With PBE, we obtain for the (11-20) surface of wurtzite AlAs in P63mc (8.1 Å film) a mean nearest-neighbor separation of 2.447 Å, a vertical distance between the film's topmost and bottommost nuclei of 6.504 Å and a minimum atomic pair distance r$_{min}$ of 2.426 Å.